Simulation summary

We ran HSE06 on the Al_{Y}× defect in YScPt₄Al₂ (space group P6̄m2, hexagonal) (calculated in a cell of 32 atoms) and found that its density of states within about 0.4 eV of the Fermi energy is 0.374 states/eV per atom. We ran PBEsol on ErPdCu4 (space group F-43m) (remark: doubtful: the run may have ended in a false, metastable or unconverged electronic or spin state) and found that its density of states within about 0.4 eV of the Fermi energy is 1.352 states/eV per atom, its spin polarisation near the Fermi level is -67.57 % and its largest atomic spin magnetic moment is 2.587 Bohr magnetons.